* tetragonal V8Ni (I4/mmm), (100) surface, 13.0 Å film: PBEsol magnetic moment 0.2 Bohr magnetons per atom